Task: estimate the ωB97M-V/SMD//B3LYP-D4 result for the second transition state in the aqueous cleavage of the Si-O bond of Si(OSi(OH)3)(OH)2-OSi(OH)3 (a cluster model of SiO2) by OH⁻ (3 further explicit waters, etchant at 1 mol/L, associative path; at this point: Si-O breaks).
Answer: Si-O Wiberg bond order (bond to the leaving group) 0.24, intrinsic atomic orbital charge on the central Si 1.89 e and intrinsic atomic orbital charge on the leaving O -1.05 e